Q: What does DFT-r2SCAN give for a neutral O vacancy (site 3 of 3) in GeSi3O8 (Cmmm) (24-atom cell, from the pure elements) (remark: doubtful: it includes the strain energy of another functional's geometry)?
A: The E_f is 5.24 eV.

Q: What does PBEsol+D3(BJ) give for diamond cubic tin(110) surface (H-terminated 9.4 Å slab)?
A: The calculated E_g is 0.35 eV.
When bulk Sn (α, Fd-3m) is measured, the band gap is 0.0 eV (0 K).

Task: estimate the DFT-r2SCAN result for nickel monoaluminide (NiAl) (R-3m, #166).
Answer: DOS near E_F (about ±0.4 eV) 0.456 states/eV per atom

Task: estimate the rVV10 result for NbWSe3Te (P3m1, #156).
Answer: unit cell dimension a 3.477 Å and c-axis lattice parameter 13.41 Å

Q: What does DFT-r2SCAN give for a neutral V_Ge center (site 2 of 2) in HfZrGe2O8 (C2, #5) (24-atom cell, chemical potentials of the pure elements)?
A: The E_f is 10.97 eV.

Q: What does DFT-PBEsol give for an In_Hg center in CdHgSSe (R3m, #160) (1 in every 7, with -1.5% equibiaxial strain parallel to (0001) in the ordered crystal's frame)?
A: The unit cell dimension a is 4.174 Å, the c-axis lattice parameter is 21.06 Å, the average distance from the dopant site to its 4 nearest neighbors is 2.528 Å and the per-atom volume change ΔV/V_0 is 0.406 %.

Task: estimate the RPBE result for Ti2Mo3(100) surface (C2/m, #12) (film thickness 6.3 Å).
Answer: work function φ 2.61 eV

Task: estimate the HSEsol result for Cu2InAlO4(11-20) surface (P-3m1, #164) (film thickness 7.8 Å).
Answer: electron affinity (EA) 4.02 eV

Task: estimate the PBE+U result for Pb substituting for Bi (site 2 of 2) in Bi2FeAlO6 (R3) (1 in 6).
Answer: total spin moment m_s of the cell 14 μ_B and maximum spin magnetic moment on a single atom 3.874 μ_B

Task: estimate the DFT-PBEsol result for a (001) film of Mo2Fe (about 13 Å thick ({110} on the underlying cubic axes), with W for the outermost Mo).
Answer: DOS near E_F (about ±0.2 eV) 0.875 states/eV per atom, spin polarization near E_F 5.39 % and maximum spin magnetic moment on a single atom 2.128 μ_B

Task: estimate the PET-MAD-S 1.6+D3(BJ) (machine-learned potential) result for a Pb_Al center (4-fold site) in ScAl3C3 (P6_3/mmc, #194) (1 of 24 replaced).
Answer: substitution energy 4.05 eV

Task: estimate the DFT-PBEsol result for Fe3NiB2 (Cmcm).
Answer: DOS near E_F (about ±0.4 eV) 0.828 states/eV per atom, spin polarization near E_F -17.36 % and maximum spin magnetic moment on a single atom 1.808 μ_B

Q: What does PBE+D3(BJ) give for Be2Cd2HgTe5 (R3m, #160)?
A: The CBM effective mass is 0.10 m_e.

Task: estimate the DFT-PBE result for a Ge_Al center in In3AlNP3 (Amm2, #38) (25% Ge substitution).
Answer: calculated energy of the lowest unoccupied state relative to the highest occupied state 0.000 eV

Task: estimate the DFT-PBEsol result for the (11-20) surface of B2AlAsSb2 (P3m1) (5.7 Å film).
Answer: average distance from each atom to its closest neighbor 2.205 Å, distance between the top and bottom atomic planes of the slab 4.558 Å and shortest interatomic distance d_min 2.005 Å

Q: What does DFT-PBEsol give for a Cd_Zn center (site 2 of 5) in zinc sulfide (ZnS) (Cm, #8) (1 of 15 replaced)?
A: The substitution energy is 0.52 eV.

Q: What does DFT-PBE give for a S_N center (next to 3 Hf and 3 Zr) in Hf2Zr2CN3 (R3m, #160) (1 of 12 replaced)?
A: The DOS near E_F (about ±0.4 eV) is 0.286 states/eV per atom.

Task: estimate the DFT-PBE result for the (001) surface of ReSTe (F-43m) (10.2 Å film).
Answer: work function φ 4.62 eV

Q: What does DFT-PBE give for ilmenite-type zinc metastannate(0001) surface (R-3, #148) (film thickness 19.1 Å)?
A: The electron affinity (EA) is 5.26 eV.

Q: What does PBE0@PBE give for the (100) surface of BAlN2 (Pmn21) (7.1 Å film)?
A: The electron affinity (EA) is 1.67 eV.

Q: What does MACE-MPA-0 (machine-learned potential) give for RuIrCo (Imm2, #44)?
A: The lowest optical phonon frequency at Γ (imaginary shown as negative) is 134.5 cm⁻¹.

Task: estimate the DFT-PBE result for the (110) surface of L10 NiFe (P4/mmm) (8.9 Å film).
Answer: work function φ 4.56 eV

Task: estimate the DFT-r2SCAN result for a two-dimensional structure of HfTiAs2Br2 (Pm, #6) (2 ML) (remark: doubtful).
Answer: electron affinity (EA) 3.74 eV

Q: What does DFT-PBEsol give for an O_F center in Cs2CuF6 (Fm-3m, #225) (16.7% O substitution)?
A: The unit cell dimension a is 8.807 Å, the average nearest-neighbor distance at the doped site is 1.768 Å and the per-atom volume change ΔV/V_0 is -1.487 %.